Compound, Case, Functional, Remark, net Bader charge of the hafnium atom in the ground state [e], "Bader atomic charge q(Hf) in the core-hole final state, hole charge counted [e]"
fluorinated (-111) surface of monoclinic HfO2 with 18.3 F atoms per nm², "surface Hf atom (bonded to 4 F and 4 O; 2.2 Å below the adsorbate-free surface's top heavy atom) beside intact adsorbed BuSH, coverage = 0.76/nm2", r2SCAN on r2SCAN+rVV10 geometries, "the surface is metastable, as it has a lower form; a bond of the surface opens", 2.73, 2.92